First-principles data

According to PET-OMAD-S (machine-learned potential), GaAl3SbAs3 (No. 160) (-1.2% uniaxial strain parallel to [1-100]) has a volume of 24.1 Å³ per atom.
According to LDA, dihafnium sulfide (No. 194) has a volume of 18.4 Å³ per atom.
According to GGA-PBEsol, CaSc3N (Pm-3m) has a volume of 19.7 Å³ per atom.
At the BEEF-vdW level, Ir2Rh (No. 71) shows a volume of 14.5 Å³ per atom.